Computed values

ZrTiN2 (P4/mmm), -1.5% uniaxial strain along [001] by MACE-MPA-0 (machine-learned potential) → strain energy E_s 3.436 meV/atom, axial stress under uniaxial loading (tensile positive) -6.779 GPa
Zn2Cd2S3Se (P3m1, #156) by DFT (PBE) → conduction-band effective mass 0.13 m_e
Nb4Ta3N7 (I4/mmm, #139), ordered I4/mmm structure with 38% unlike-atom pairs by WC (remark: doubtful: it includes the strain energy of another functional's geometry) → enthalpy of formation -1.34 eV atom⁻¹
NbZr7C4 (R3m, #160), fixed Ti7NbC4 cell by rev-vdW-DF2 → average DOS within approximately ±0.4 eV of the Fermi level 0.505 states/eV per atom